{"formula": "PbSnAsBi", "sg": "R3m", "xc": "PBE", "cell length a [angstrom]": 4.977, "unit-cell edge length c [angstrom]": 20.34, "calculated density [g/cm^3]": 6.963, "mean nearest-neighbour distance [angstrom]": 2.873}
{"formula": "Cd3PSb", "sg": "Cmme", "xc": "PBE", "cell length a [angstrom]": 8.225, "unit-cell edge length b [angstrom]": 9.884, "unit-cell edge length c [angstrom]": 6.786, "calculated density [g/cm^3]": 5.900, "mean nearest-neighbour distance [angstrom]": 2.742}
{"formula": "In3Ag2", "sg": "C2/m", "case": "pressure: 1 GPa", "xc": "PBEsol", "remark": "doubtful: the k-mesh, or the interpolation on it, may be too coarse", "cell length a [angstrom]": 5.703, "unit-cell edge length b [angstrom]": 3.196, "unit-cell edge length c [angstrom]": 11.55, "mean nearest-neighbour distance [angstrom]": 2.884, "shortest In–X distance (X in the first shell) [angstrom]": 2.884, "maximum first-shell bond length around indium [angstrom]": 3.269}
{"formula": "CdSnO3 (cadmium metastannate)", "sg": "R32", "case": "biaxial ε_∥ = +3%, (11-20) plane", "xc": "PBE", "cell length a [angstrom]": 5.739, "unit-cell edge length c [angstrom]": 15.07, "calculated density [g/cm^3]": 6.678, "mean nearest-neighbour distance [angstrom]": 2.143, "shortest Cd–X distance (X in the first shell) [angstrom]": 2.225, "maximum first-shell bond length around cadmium [angstrom]": 2.648, "lab value": "unstrained CdSnO3 (perovskite type, Pnma): density = 7.615 g/cm³ (X-ray cell volume)"}
{"formula": "PbSnO3 (lead metastannate)", "sg": "Amm2", "case": "biaxial ε_∥ = +1.5%, (010) plane", "xc": "PBE", "cell length a [angstrom]": 4.181, "unit-cell edge length b [angstrom]": 5.793, "unit-cell edge length c [angstrom]": 5.998, "calculated density [g/cm^3]": 8.547, "mean nearest-neighbour distance [angstrom]": 2.128, "shortest Pb–X distance (X in the first shell) [angstrom]": 2.402, "lab value": "unstrained PbSnO3 (phase not stated): density = 8.1 g/cm³"}
{"formula": "Ru2Rh3CoAl6", "sg": "Pmmm", "case": "-1% uniaxial strain along [001]", "xc": "PBE", "cell length a [angstrom]": 3.008, "unit-cell edge length b [angstrom]": 4.209, "unit-cell edge length c [angstrom]": 12.48, "calculated density [g/cm^3]": 7.692, "mean nearest-neighbour distance [angstrom]": 2.548, "shortest Rh–X distance (X in the first shell) [angstrom]": 2.506}
{"formula": "NiMg3RbF9", "sg": "P-6c2", "xc": "PBE+U", "cell length a [angstrom]": 7.292, "unit-cell edge length c [angstrom]": 11.04}
{"formula": "NiFeW4B4", "sg": "C2/m", "case": "biaxial ε_∥ = -1.5%, (100) plane", "xc": "PBEsol", "cell length a [angstrom]": 8.462, "unit-cell edge length b [angstrom]": 3.118, "unit-cell edge length c [angstrom]": 8.266, "calculated density [g/cm^3]": 14.88, "mean nearest-neighbour distance [angstrom]": 2.076, "shortest Ni–X distance (X in the first shell) [angstrom]": 2.071}
{"formula": "ZnSiN2 (zinc silicon nitride)", "sg": "P3m1", "xc": "PBE", "cell length a [angstrom]": 3.076, "unit-cell edge length c [angstrom]": 5.266, "calculated density [g/cm^3]": 4.675, "mean nearest-neighbour distance [angstrom]": 1.795, "shortest Zn–X distance (X in the first shell) [angstrom]": 1.956, "maximum first-shell bond length around zinc [angstrom]": 2.118}
{"formula": "MnPSe3 (manganese selenophosphate)", "case": "ultrathin sheet", "xc": "LDA", "cell length a [angstrom]": 6.098, "mean nearest-neighbour distance [angstrom]": 2.307, "thickness d from the bottommost to the topmost atom [angstrom]": 2.906}
{"formula": "LuGaO3", "sg": "P3m1", "case": "-3.6% biaxial strain in the (0001) plane", "xc": "PBEsol", "remark": "doubtful", "cell length a [angstrom]": 3.184, "unit-cell edge length c [angstrom]": 6.753, "mean nearest-neighbour distance [angstrom]": 1.938}
{"formula": "Ni5Ru3Ge2Si2", "sg": "P3m1", "case": "biaxial ε_∥ = +1.6%, (0001) plane", "xc": "PBEsol", "cell length a [angstrom]": 4.060, "unit-cell edge length c [angstrom]": 10.18, "calculated density [g/cm^3]": 9.120, "mean nearest-neighbour distance [angstrom]": 2.410, "shortest Ru–X distance (X in the first shell) [angstrom]": 2.397, "maximum first-shell bond length around ruthenium [angstrom]": 2.881}
{"formula": "ZrHf3O8", "sg": "Amm2", "case": "biaxial ε_∥ = +1.5%, (001) plane", "xc": "PBE", "cell length a [angstrom]": 3.652, "unit-cell edge length b [angstrom]": 7.300, "unit-cell edge length c [angstrom]": 10.43, "calculated density [g/cm^3]": 9.018, "mean nearest-neighbour distance [angstrom]": 2.081, "shortest Hf–X distance (X in the first shell) [angstrom]": 2.076}
{"formula": "B7N4P3", "sg": "R3m", "case": "biaxial ε_∥ = -0.75%, (0001) plane", "xc": "PBEsol", "cell length a [angstrom]": 2.820, "unit-cell edge length c [angstrom]": 49.51, "calculated density [g/cm^3]": 3.282, "mean nearest-neighbour distance [angstrom]": 1.651, "shortest P–X distance (X in the first shell) [angstrom]": 1.812, "maximum first-shell bond length around phosphorus [angstrom]": 1.974}
{"formula": "L12 Ru3Nb", "case": "pressure: 10 GPa", "xc": "PBEsol", "cell length a [angstrom]": 3.807, "calculated density [g/cm^3]": 11.92, "mean nearest-neighbour distance [angstrom]": 2.692, "shortest Ru–X distance (X in the first shell) [angstrom]": 2.692, "maximum first-shell bond length around ruthenium [angstrom]": 2.692, "volume strain ε_V [%]": -3.127}
{"formula": "CsGe", "sg": "Cmcm", "xc": "PBEsol", "cell length a [angstrom]": 5.622, "unit-cell edge length b [angstrom]": 13.45, "unit-cell edge length c [angstrom]": 4.032, "calculated density [g/cm^3]": 4.477, "mean nearest-neighbour distance [angstrom]": 3.084, "lab value": "CsGe (cubic, P-43n): density = 4.28 g/cm³"}
{"formula": "hexagonal LaCl3", "sg": "P63/m", "case": "+1.2% biaxial strain in the (0001) plane", "xc": "PBE", "cell length a [angstrom]": 7.684, "unit-cell edge length c [angstrom]": 4.328, "calculated density [g/cm^3]": 3.681, "mean nearest-neighbour distance [angstrom]": 2.947, "shortest Cl–X distance (X in the first shell) [angstrom]": 2.947, "maximum first-shell bond length around chlorine [angstrom]": 3.500, "lab value": "unstrained LaCl3 (P63/m): density = 3.84 g/cm³ (anhydrous, given as relative density); unstrained LaCl3 (hexagonal, P63/m): a = 7.483, c = 4.364 Å"}
{"formula": "Mo6PbSe4S4", "sg": "P-1", "case": "+0.5% biaxial strain in the (001) plane", "xc": "PBE", "cell length a [angstrom]": 6.724, "unit-cell edge length b [angstrom]": 6.824, "unit-cell edge length c [angstrom]": 6.771, "calculated density [g/cm^3]": 6.560, "mean nearest-neighbour distance [angstrom]": 2.490, "shortest Pb–X distance (X in the first shell) [angstrom]": 2.898}
{"formula": "SbScS3", "sg": "R3c", "case": "pressure: 0.5 GPa", "xc": "PBEsol", "cell length a [angstrom]": 6.704, "unit-cell edge length c [angstrom]": 17.46, "calculated density [g/cm^3]": 3.855, "mean nearest-neighbour distance [angstrom]": 2.546, "⟨d_NN⟩ (Sc site, 6-fold coordination) [angstrom]": 2.560}
{"formula": "FeCuLi2F7", "sg": "Imma", "xc": "PBE+U", "cell length a [angstrom]": 7.320, "unit-cell edge length b [angstrom]": 10.40, "unit-cell edge length c [angstrom]": 7.015}
{"formula": "NbTa2VS8", "sg": "Pmmm", "case": "biaxial ε_∥ = -2%, (001) plane", "xc": "PBEsol", "cell length a [angstrom]": 3.219, "unit-cell edge length b [angstrom]": 8.173, "unit-cell edge length c [angstrom]": 8.444, "calculated density [g/cm^3]": 5.698, "mean nearest-neighbour distance [angstrom]": 2.356, "shortest S–X distance (X in the first shell) [angstrom]": 2.291}
{"formula": "NbSiC2", "sg": "P6_3mc", "case": "pressure: 4 GPa", "xc": "PBE", "cell length a [angstrom]": 3.202, "unit-cell edge length c [angstrom]": 10.97, "calculated density [g/cm^3]": 4.944, "mean nearest-neighbour distance [angstrom]": 1.952, "shortest Nb–X distance (X in the first shell) [angstrom]": 2.040, "maximum first-shell bond length around niobium [angstrom]": 2.187}
{"formula": "YNbO4", "sg": "P21", "xc": "PBEsol", "cell length a [angstrom]": 5.163, "unit-cell edge length b [angstrom]": 5.179, "unit-cell edge length c [angstrom]": 5.336, "calculated density [g/cm^3]": 5.778, "mean nearest-neighbour distance [angstrom]": 2.016, "lattice angle β of the conventional cell [°]": 98.05, "lab value": "YNbO4 (β-fergusonite, C2/c): density = 5.57 g/cm³ (calculated from cell)"}
{"formula": "CoRh", "sg": "R-3m", "case": "+1% strain applied along the [1-100] axis", "xc": "PBEsol", "cell length a [angstrom]": 2.621, "unit-cell edge length c [angstrom]": 12.46, "calculated density [g/cm^3]": 10.95, "mean nearest-neighbour distance [angstrom]": 2.566, "shortest Co–X distance (X in the first shell) [angstrom]": 2.566, "maximum first-shell bond length around cobalt [angstrom]": 2.621}